Computed values

Crystal, Space group, Functional, Result
ScMnNi, Imma, DFT-r2SCAN, "electrons per atom (filled shells, Sc 3d) 2.0; band centre from the Fermi level (filled shells, Sc 3d) -1.82 eV; electrons per atom (filled shells, Mn 3d) 5.7; band centre from the Fermi level (filled shells, Mn 3d) -2.49 eV; electrons per atom (filled shells, Ni 3d) 8.8; band centre from the Fermi level (filled shells, Ni 3d) -2.23 eV"
Ni3SnS4, C2, DFT-r2SCAN, "electrons per atom (filled shells, Ni 3d) 8.7; band centre from the Fermi level (filled shells, Ni 3d) -2.14 eV; electrons per atom (filled shells, Sn 5s) 1.3; band centre from the Fermi level (filled shells, Sn 5s) -8.53 eV; electrons per atom (filled shells, Sn 5p) 2.0; electrons per atom (filled shells, S 3p) 4.7"
AgSn2Bi, P4/mmm, r2SCAN+rVV10, "electrons per atom (filled shells, Bi 6s) 1.9; band centre from the Fermi level (filled shells, Bi 6s) -10.91 eV; electrons per atom (filled shells, Bi 6p) 3.0; band centre from the Fermi level (filled shells, Bi 6p) -2.90 eV"
CaY3Te4, Cmmm, r2SCAN+rVV10, "electrons per atom (filled shells, Y 4d) 2.3; electrons per atom (filled shells, Te 5s) 1.7; band centre from the Fermi level (filled shells, Te 5s) -12.88 eV; electrons per atom (filled shells, Te 5p) 4.7; band centre from the Fermi level (filled shells, Te 5p) -4.54 eV"